bond scission of adsorbed CH3C(CH)C(CH3)CHO that gives CH3C(C)C(CH3)CHO* and H* on ruthenium (10-15); harmonic transition-state theory on optB88-vdW//rev-vdW-DF2 (remark: the same calculation in rev-vdW-DF2 missed its lab check on barriers); log10 of the forward rate coefficient in s⁻¹ at 200 °C: 12.6; log10 of the forward rate coefficient in s⁻¹ at 300 °C: 12.8; log10 of the forward rate coefficient in s⁻¹ at 400 °C: 12.9; log10 of the backward rate constant in site⁻¹ s⁻¹ at 300 °C and unit coverages: 5.8
the gas-phase dissociative electron attachment e⁻ + MoO2(OiPr) → MoO2⁻ + OiPr; PBE0-D3(BJ)//ωB97X-D3(BJ) (remark: not checked against measurements); thermochemical reaction threshold ΔE(0 K): 2.38 eV
single Pt atom on freestanding 1H-MoS2 monolayer with an S divacancy formed by removing the top and bottom S atoms of one column; RPBE on r2SCAN+rVV10 geometries (remark: not checked against measurements); through-sheet diffusion barrier from where the atom lands: 3.07 eV
TiO2 glass, one He atom; rev-vdW-DF2 on r2SCAN+rVV10 geometries (remark: not checked against measurements; a learned potential made the glass; in some cells what the saddle joins is unconfirmed, or the barrier is only a lower bound for its path); median activation energy of permeability for 5 model cells (peak of the lowest-barrier path across the glass, gas-phase reference): 1.33 eV; median diffusion barrier over 5 cells (highest point on the lowest-barrier path through the glass, relative to the lowest-energy site): 1.15 eV
Ge–Si bond cleavage in Ge(SiH3)(OH)2-SiH3 (a cluster model of SiGe) by OH⁻ in aqueous solution, 3 further explicit waters, etchant at 1 mol/L, associative path; LC-ωPBE-D3(BJ)/SMD//B3LYP-D4 (remark: this method missed its lab check); relative Gibbs energy of the post-reaction complex (25 °C, separated reactants as zero): -15.2 kJ mol⁻¹
fluorinated bixbyite In2O3(111), F areal density 3.4 × 10¹⁴ cm⁻², reaction In(NMe2)2* + F* + Ga(NMe2)3(g) → In(NMe2)3* + GaF(NMe2)2(g) at a top In atom (originally bonded to 3 O and 3 F), 1.78 nm² cell; HSE06-D3(BJ)//r2SCAN+rVV10 (remark: not checked against measurements; a state may be metastable); reaction energy of the ligand's uptake: 0.64 eV
In-Ga-Zn oxide (amorphous, 10:1:1 metal atomic ratio), O atom (bonded to 4 In; 3.30 Å from the defect) at an O vacancy (charge +2; the missing O was bonded to 4 In; nearest metals In at 2.2 Å, In at 2.5 Å, In at 2.6 Å, In at 2.6 Å and In at 3.7 Å); LAK on r2SCAN geometries (remark: such values missed their lab check; a learned potential made the glass); ¹⁷O NMR quadrupolar coupling parameter C_Q: -2.81 MHz
gallium mononitride, nearest-neighbor V(Ga)–H(i) pair, charge -2, Cs symmetry, local vibrational mode: the 3rd highest of 4, a bend or wag of H across its bond to N; RPBE at r2SCAN's lattice; harmonic vibrational frequency: 1012 cm⁻¹
reaction CH2C(O)CHC(CH2)O* + O* → CH2C(O)CHC(CH)O* + OH* on the Mo(321) surface; rev-vdW-DF2 (remark: this method missed its lab check); E_act vs. separately adsorbed reactants: 1.27 eV
intralayer W interstitial in freestanding monolayer 2H-WSe2 under 4% biaxial tensile strain; rev-vdW-DF2; stable defect charge q (E_F = midgap): 0.00 e
gas-phase reaction HfF3Cl → HfF3 + Cl; CCSD(T)//PBE0-D3(BJ) (remark: not checked against measurements); bond dissociation enthalpy, ΔH_298: 509.7 kJ mol⁻¹
B2 YCd in Pm-3m, r2SCAN structure; r2SCAN + Boltzmann transport with a constant mean free path (remark: this method missed its lab check); ordinary Hall coefficient for ω_cτ ≪ 1 at 295 K (R_H < 0 for electrons): 1.58 ×10⁻¹⁰ m³/C
clean β-Si3N4(0001) slab, Cl atom (bonded to Si of the surface; one of 3 alike) of reacted AlCl3 (split into Al (on N) and 3 × Cl (on Si)), coverage 0.67 per nm²; r2SCAN on r2SCAN+rVV10 geometries (remark: the surface is metastable, as it has a lower form; other products may be lower); Q_Bader of Cl (ground state): -0.76 e; Bader atomic charge q(Cl) in the core-hole final state, hole charge counted: 0.00 e; Bader electrons gained by the adsorbate upon core-hole creation (overestimates the charge transfer): 0.24
reaction Zr(N(CH3)2)3* → Zr(N(CH3)2)2* + N(CH3)2* on Si-terminated ZrSi2(021) (axes c < a < b); r2SCAN+rVV10//rev-vdW-DF2 (remark: the same calculation in rev-vdW-DF2 missed its lab check); activation energy from the adsorbed reactant: 0.18 eV
(NH2 + H)/AlN(10-10) (one Al-NH2 bond per top Al, one N-H bond per top N), F atom (in F5W; bonded to W; accepting 2 H bonds from N; one of 4 alike) of the adsorbed product of the step N-H* + WF6 → N-WF5* + HF, coverage 1.08 per nm²; PBEsol ΔSCF on r2SCAN+rVV10 geometries (remark: not checked against measurements; the product may have lower forms); F 1s core-electron binding energy shift (ΔCEBE) relative to F bound to W in an isolated WF6 molecule: -4.66 eV
a-HfO2 slab with 6.7 surface OH per nm², reaction O-H* + Hf(MeCp)2Me(OMe) → O-Hf(MeCp)2Me* + MeOH (Hf(MeCp)2Me(OMe) = methoxo(methyl)bis(methylcyclopentadienyl)hafnium) at a full inhibitor layer of trimethoxy(propyl)silane (bound by Si(nPr)(OMe)3 + H* → SiC5H13O2* + CH4O; 2.5 per nm²), 1.19 nm² cell, gas at 10 Pa; transition-state theory on rev-vdW-DF2//r2SCAN+rVV10 (remark: not checked against measurements; a structure isn't fully relaxed; from a constrained structure, not a true saddle; one patch of a glass that a learned potential made; with estimated vibrations); lg(k/s⁻¹) for the reaction starting from the adsorbed state, 250 °C: -36.3
reaction Mn2(CO)10(g) + e⁻ → Mn(CO)5⁺(g) + Mn(CO)5⁻(g) + e⁻; r2SCAN-D4//ωB97X-D3(BJ) (remark: not checked against measurements); thermochemical reaction threshold ΔE(0 K): 6.81 eV
Cl–Si(100)(2×1) with one Si–Cl bond per dimer atom, surface Cl atom (bonded to Hf of the adsorbate; 2.6 Å above the adsorbate-free surface's top heavy atom) beside reacted HfCp2Me2 (split into C11H13ClHf (with Cl from the slab, with no bond to the surface) and CH3 (on Si)), coverage 0.85 per nm²; r2SCAN on r2SCAN+rVV10 geometries (remark: other products may be lower); Q_Bader of Cl (ground state): -0.67 e; Bader atomic charge q(Cl) in the core-hole final state, hole charge counted: 0.05 e
gallium monophosphide, diffusion of Ga-site Ti via Ga vacancies, path: the lowest for long-range travel, charge -2; hybrid DFT (HSE06) (remark: not checked against measurements); migration energy: 1.97 eV; migration volume (positive if pressure raises the barrier): 0.2 Å3; lowest slope of migration energy vs. tensile biaxial strain in the (001) plane among hop orientations: -56 meV/%; rate of change of the diffusion barrier with equibiaxial tensile strain in the (001) plane, highest value over orientations: 64 meV/%; lower limit over orientations of the slope of hopping barrier versus tensile strain, uniaxial loading along [110]: -42 meV/%; max. dE_m/dε over orientations (uniaxial stress ∥ [110], tensile ε > 0): 52 meV/%
the gas-phase reaction cyclo[CH(CH3)CH2CH2CH2CH2] → cyclo[C(CH3)CH2CH2CH2CH2] + H; a collision-limit estimate on CCSD(T)//PBE0-D3(BJ) with Lindemann falloff (remark: not checked against measurements); decadic logarithm of the maximum rate coefficient in s⁻¹ at 300 °C in 100 Pa of N2: -18.6
amorphous Ta2O5 with 4.7 OH per nm², reaction O-H* + Ru(EtCp)2 → O-Ru(EtCp)* + EtCpH (Ru(EtCp)2 = bis(ethylcyclopentadienyl)ruthenium) at a full inhibitor layer of aniline (bound by aniline + OH* → C6H6N* + H2O; 3.9 per nm²), less one molecule per cell,, 1.27 nm² cell, gas at 10 Pa; transition-state theory on ωB97M-V//r2SCAN+rVV10 (remark: not checked against measurements; crowded by its periodic images; from a constrained structure, not a true saddle; one patch of a glass that a learned potential made; the slab has a lower form; with estimated vibrations); Arrhenius activation energy of the reaction from the adsorbed state at 250 °C: 1.24 eV; lg(k/s⁻¹) for the reaction starting from the adsorbed state, 250 °C: 0.1; log10 of the one-way (forward) rate per site in s⁻¹ at 250 °C, with no reverse reaction: -7.0
excess In atom dissolved in methylated organosilicate (SiCOH), one –CH3 per Si, charge +1, mean over cells; DD-PBE0 on r2SCAN geometries (remark: not checked against measurements; the glass is a bond-switching model); diffusion barrier for 10 Å of travel starting at the global-minimum site: 0.83 eV
O vacancy in the vicinity of the a-InGa3Zn2O8/a-Al2O3 interface, 6.5 Å into the amorphous InGa3Zn2O8 from interface 2, at a site bonded to 1 Ga + 2 In + 1 Zn; hybrid DFT (HSE06) (remark: one site in one model; this method missed its lab check); isotropic Zn-67 hyperfine coupling constant of the atom with the largest spin density, charge state +1: 397.0 MHz
wurtzite ZnO in P63mc, Cu on Zn's site next to Sn on Zn's site, charge +1, atom: O with 1 Sn at 1.98 Å and 3 Zn at 2.05 to 2.10 Å, 2.0 Å from the defect; HSE06 ΔSCF on r2SCAN geometries (remark: such values missed their lab check); O 1s core-level binding energy shift from the defect-free crystal: 1.36 eV